Calculations on the Ge vacancy at the undissociated screw dislocation in Ge [Fd-3m, no. 227] (Burgers vector 1/2⟨110⟩, line along ⟨110⟩, core structure: glide set, reconstructed with a double period, one defect per 16.1 Å of line) with r2SCAN meta-GGA (remark: this method missed its lab check in Si; the clean core has a lower form) yield a segregation energy to the dislocation with EF at VBM + 0.05 eV, sign chosen so that positive means attraction of 1.78 eV and a segregation energy to the dislocation with EF at VBM + 0.15 eV, sign chosen so that positive means attraction of 1.75 eV.
With r2SCAN meta-GGA, we obtain for S substituting for As at an undissociated screw dislocation in GaAs [F-43m, no. 216] (Burgers vector 1/2⟨110⟩, line along ⟨110⟩, core structure: glide set, reconstructed with a double period, one defect per 16.0 Å of line) (remark: this method missed its lab check in Si) a segregation energy from the bulk (charge state +1) to the dislocation core (charge state -1), Fermi level at mid-gap, sign chosen so that positive means attraction of 0.70 eV and a segregation energy to the dislocation for charge state +1, sign chosen so that positive means attraction of 0.54 eV.